CuHg₂GaTe₂SeS [No. 1] was studied in vdW-DF3-opt1, where its theoretical band gap equals 0.00 eV.
HfZrTi₂S₈ [No. 156] (-1% strain applied along the [11-20] axis) was studied in LDA, where its energy relative to the unstrained cell equals 0.901 meV/atom and its uniaxial stress, positive in tension equals -1.438 GPa.